Computed values

Formula & Symmetry & Case & Method & Remark & Total magnetic moment per atom [Bohr magnetons per atom] \\
\hline
B6 Fe4 Ir4 La3 & Fmm2 & - & PBEsol & - & 0.09 \\
Fe1 Ni3 Pt4 & P4mm & - & LDA & - & 0.72 \\
Mn2 P2 S3 Se3 & R3 & ε$_{biax}$ = +3% in the (0001) plane & r2SCAN+rVV10 & - & 0.00 \\
ZrVSe2Te2 & - & sheet & HSEsol & doubtful & 0.28 \\
Nb1 O4 V1 & P2/m & - & PBE & not the ground state & 0.00 \\
Fe1 Mn1 O6 Sr2 & P4/mmm & - & PBEsol & - & 0.67 \\
S2 Se2 Sn1 V1 & - & nanosheet & rSCAN & doubtful & 0.16 \\
Ge1 Mn1 Se3 & R3 & - & PBEsol & not the ground state & 0.00 \\
Al1 Bi2 Fe1 O6 & P4/mmm & at p = 4.5 GPa & PBEsol & doubtful & 0.22 \\
K1 O1 Se1 Ti1 & Pmm2 & ε$_{biax}$ = +1.5% in the (100) plane & HSE03 & - & 0.25 \\
Al3 Co1 Pt1 Rh1 & P4mm & - & PBE & - & 0.13 \\
cobalt digermanide & P$\bar{3}$m1 & - & PBE & - & 0.13 \\
Cu1 Ni2 O5 Sr2 & Cmmm & - & PBE+U & - & 0.00 \\
Fe2 Mn1 Pd3 & P2/m & cell parameters taken from MnFe$_{2}$Ni$_{3}$ & PBEsol & - & 1.57 \\
Mn1 Te2 Zn1 & Cm & - & PBEsol+U & - & 0.00 \\
Fe3 Pd2 Pt1 & P4/mmm & - & PBEsol & - & 1.65 \\